DFT results

[DFT-r2SCAN] BaSrZrNbO6 in #99: unscreened plasma frequency along a = 3.24 eV, plasma frequency ωp along b = 3.24 eV, ħω_p,c = 0.35 eV